Calculated properties

| compound | symmetry | case | theory | result |
|---|---|---|---|---|
| TiNbSi4 | F222, no. 22 | -3.6% [010] uniaxial strain, lateral dimensions fixed | r2SCAN | mean distance to the closest neighbouring atom 2.529 angstrom; smallest first-neighbour distance of niobium 2.572 angstrom; distance from Nb to its farthest first-shell neighbor 2.726 angstrom |
| Li2CuSbS4 | Pc | +2% biaxial strain in the (001) plane, other dimensions held | r2SCAN | mean distance to the closest neighbouring atom 2.361 angstrom; smallest first-neighbour distance of sulfur 2.302 angstrom; distance from S to its farthest first-shell neighbor 2.523 angstrom |